Calculated properties

When indium incorporated on the silicon sublattice (In_Si) (next to 4 Ge) in Sn₃Ge₈Si₃ in P1 (1 out of 6) is calculated with SevenNet-0 (machine-learned potential), the substitution energy E_sub is 0.27 eV.
When gallium incorporated on the zinc sublattice (Ga_Zn) (site 1 of 3) in Ba₂PdZn₄Ge₃ in C222 (1 out of 12) is calculated with hybrid DFT (HSE06) (remark: doubtful: it includes the strain energy of another functional's geometry), the substitution energy E_sub is -0.06 eV.
When LaRuNAs in P4/nmm is calculated with hybrid DFT (HSE06), the DOS near EF (about ±0.4 eV) is 0.272 states/eV per atom.
When Mo₄NiCuAl₁₀ in Pmmm is calculated with DFT-LDA, the DOS near EF (about ±0.4 eV) is 0.473 states/eV per atom.
When IrAl₃ in Cmcm is calculated with PET-MAD-S 1.6 (machine-learned potential), the volume per atom is 15.3 Å3/atom.
When Mn₄LiCo₇Si₄ in Fd3̄m (far configuration) is calculated with hybrid DFT (HSE06) (remark: doubtful: it includes the strain energy of another functional's geometry), the defect pairing energy (negative when pairing is favourable) is -0.145 eV.
When the (100) facet of HfPdGa₂ in Pnma (film thickness 9.8 Å) is calculated with DFT (r2SCAN), the specific surface energy is 1.86 J m-2.
We ran PET-OMAD-S (machine-learned potential) on the (11-20) surface of PdS in P63/mmc (9.0 Å film) and found that its specific surface energy is 0.59 J m-2.
When the (11-20) surface of ZrPtGe in P63mc (4.3 Å film) is calculated with r2SCAN+SOC, the specific surface energy is 1.73 J m-2.
When the (100) facet of Zr₂AlSi₂ in Immm (film thickness 5.8 Å) is calculated with DFT-LDA, the calculated band gap Eg is 0.00 eV.
We ran hybrid DFT (HSE06) on the (010) surface of Ge5Si3C2 in Imm2 (7.3 Å film) (remark: doubtful) and found that its work function is 4.64 eV.
When CoCuAl₃ in R3m is calculated with SevenNet-l3i5 (machine-learned potential), the G_Hill is 34.08 GPa, the E_VRH is 92.07 GPa, the elastic modulus C11 is 156.8 GPa, the elastic modulus C12 is 91.41 GPa, the elastic modulus C13 is 73.07 GPa and the elastic modulus C33 is 142.2 GPa.
When the (10-10) surface of Fr2ThI6 in P-3m1 (14.5 Å film) is calculated with DFT (r2SCAN), the conduction band minimum below the vacuum level is 2.32 eV.
We ran hybrid DFT (HSE06) on Na substituting for Ti (7-fold site) in Ti3B4 in C2/m (1 in 15) and found that its DOS near EF (about ±0.4 eV) is 0.282 states/eV per atom.
We ran DFT (r2SCAN) on Cl substituting for S in MoCS in Cmc21 (1 in 12) (remark: doubtful: it includes the strain energy of another functional's geometry) and found that its substitution energy E_sub is 2.32 eV.
When zirconium incorporated on the tungsten sublattice (Zr_W) in VWCr₂ in P4/mmm (1 out of 8) is calculated with DFT-LDA (remark: doubtful: it includes the strain energy of another functional's geometry), the substitution energy E_sub is 1.04 eV.
We ran hybrid DFT (HSE06) on N substituting for O in Ba2YAuO6 in Fm-3m (1 in 24) and found that its net spin magnetic moment per cell is 1 μ_B and its max. atomic spin moment ms is 0.740 μ_B.
We ran DFT (r2SCAN) on the (001) surface of LuBiO4 in P2/c (5.4 Å film) and found that its calculated band gap Eg is 1.57 eV.
When the (100) facet of CsNaPo in P4/nmm (film thickness 13.4 Å) is calculated with HSEsol (remark: doubtful: it includes the strain energy of another functional's geometry), the specific surface energy is 0.27 J m-2.
We ran hybrid DFT (HSE06) on a neutral Ti vacancy (site 4 of 4) in Ti3Te5 in P-1 (32-atom cell, Te-rich) (remark: doubtful: it includes the strain energy of another functional's geometry) and found that its energy of formation is 0.17 eV.
We ran HISS on iodine incorporated on the selenium sublattice (I_Se) in a sheet of Ga₂SeS (1 out of 8) (remark: doubtful) and found that its ionization potential (IP) is 4.88 eV.
When the (10-10) surface of BaPdAg2Ga4 in R-3m (5.1 Å film) is calculated with DFT (PBEsol) (remark: doubtful), the DOS near EF (about ±0.2 eV) is 0.448 states/eV per atom.
We ran r2SCAN+D4 on K₅RbBr₆ in Cm (remark: doubtful) and found that its harmonic average of the effective mass of holes over crystal directions is 1.641 m_0.
When the (110) surface of InSnI3 in C2/m (8.6 Å film) is calculated with hybrid DFT (HSE06), the specific surface energy is 0.08 J m-2.